First-principles data

According to r2SCAN ΔSCF on r2SCAN+rVV10 geometries, a C atom (in C3H9Si; bonded to 3 H and Si; one of 3 alike) of the adsorbed product of the step O-H* + SiMe3(NMe2) → O-SiMe3* + HNMe2 on 4H-SiC(0001) surface whose top silicon atoms each carry one chemisorbed OH (coverage 1.02 per nm²) (remark: its lab check passed, but had no case like this; an idealized termination; the product may have lower forms) has a core-level C 1s binding energy (from the vacuum level of the adsorbate-free surface, calibrated to one measured line) of 288.92 eV, a core-level C 1s binding-energy shift (relative to the substrate's own line) of 1.27 eV, an initial-state part of the C 1s shift (relative to the substrate's own line) of -0.51 eV and a final-state (screening) part of the C 1s shift (relative to the substrate's own line) of 1.78 eV.